Task: estimate the DFT-r2SCAN result for tetragonal ScZr2Cu (I4/mmm).
Answer: plasma frequency 3.10 eV, rms Fermi velocity 2.71 ×10⁵ m/s, resistivity times mean free path 15.3 ×10⁻¹⁶ Ω m², lowest plasma frequency 2.82 eV, highest plasma frequency 3.22 eV and resistivity times mean free path along best axis 14.1 ×10⁻¹⁶ Ω m²

Task: estimate the DFT-r2SCAN result for GdLu3S6 (P21/m).
Answer: Curie temperature 0.99 K, mean field temperature 3.4 K, Curie Weiss temperature 3.4 K and magnon bandwidth 0.41 meV